{"compound": "epsilon-FeSi-type nickel monosilicide", "experiment": "NiSi (Pnma): formation enthalpy = -85.3 kJ/mol (298 K)", "method": "AM05", "remark": "doubtful: it includes the strain energy of another functional's geometry", "E_f [eV per atom]": -0.55}
{"compound": "half-Heusler LuPtBi", "space_group": "F-43m", "method": "DFT-LDA", "E_f [eV per atom]": -1.01}
{"compound": "Al4SbAs2P", "space_group": "P-42m", "method": "PET-OMat-S+D3(BJ) (machine-learned potential)", "E_f [eV per atom]": -0.33}
{"compound": "HgPb2SnS4", "space_group": "P2/m", "method": "DFT (PBEsol)", "E_f [eV per atom]": -0.40}
{"compound": "Hf2Ag", "space_group": "I4/mmm", "method": "PET-OMat-S (machine-learned potential)", "E_f [eV per atom]": -0.13}
{"compound": "titanic chloride", "space_group": "P2/c", "method": "PBE+D3(BJ)", "E_f [eV per atom]": -1.68}
{"compound": "TiTaAl2", "space_group": "Pmmm", "method": "MACE-MPA-0 (machine-learned potential)", "E_f [eV per atom]": -0.34}
{"compound": "Sn2AsPCl2", "space_group": "Pm", "method": "rVV10", "E_f [eV per atom]": -0.45}
{"compound": "3R-gallium(II) selenide", "experiment": "GaSe (phase not stated): formation enthalpy = -38.5 kcal/mol (298 K)", "method": "r2SCAN meta-GGA", "remark": "doubtful: it includes the strain energy of another functional's geometry", "E_f [eV per atom]": -0.69}
{"compound": "Ta3CrTe4Se4", "system": "freestanding sheet", "method": "PW91", "remark": "not the ground state; doubtful: it includes the strain energy of another functional's geometry", "E_f [eV per atom]": -0.48}
{"compound": "WSn2", "space_group": "P6_222", "method": "PBEsol+SOC", "remark": "doubtful: it includes the strain energy of another functional's geometry", "E_f [eV per atom]": 0.45}
{"compound": "hexagonal trilithium phosphide", "method": "SevenNet-l3i5+D3(BJ) (machine-learned potential)", "E_f [eV per atom]": -0.77}
{"compound": "Nb2As3P", "space_group": "Cm", "method": "optB86b-vdW", "remark": "doubtful: it includes the strain energy of another functional's geometry", "E_f [eV per atom]": -0.58}
{"compound": "CuSnO2", "space_group": "P4mm", "system": "freestanding sheet, layer count 1", "method": "SevenNet-l3i5 (machine-learned potential)", "remark": "doubtful: it includes the strain energy of another functional's geometry", "E_f [eV per atom]": -0.83}
{"compound": "Pt2Mo-type VNi2", "method": "DFT (PBEsol)", "E_f [eV per atom]": -0.27}
{"compound": "HfNbCN", "space_group": "R3m", "method": "DFT-LDA", "E_f [eV per atom]": -1.38}